First-principles data

[r2SCAN+D4] SOCl3 in P1: theoretical minimum direct energy gap = 2.92 eV